Calculated properties

Within r2SCAN+rVV10, atomic F adsorbed on fluorinated α-Al2O3(0001), with 15.3 bridging F per nm² (θ = 0.73 nm⁻²) (remark: the gap nearly closes, so it's sensitive to the cell and method; a bond of the surface opens) is found to have a length of the shortest adsorbate-to-surface F-Al bond of 1.62 Å.
Within DD-PBE0 on HSE06 geometries, a Ge vacancy (VGe) in zinc blende SiGe (an ordered alloy, charge -2, spin 1, about D2d symmetry, nucleus: Ge with 4 Si at 2.40 to 2.42 Å, 6.37 Å from the atom with the most spin, mean of 4 alike) (remark: a lower, rearranged state exists; the state is in doubt; the isotropic part lacks core polarization) is found to have an isotropic component of the germanium-73 hyperfine tensor of -1.80 MHz and an anisotropic ⁷³Ge hyperfine coupling constant b (A∥ = a + 2b) of -0.45 MHz.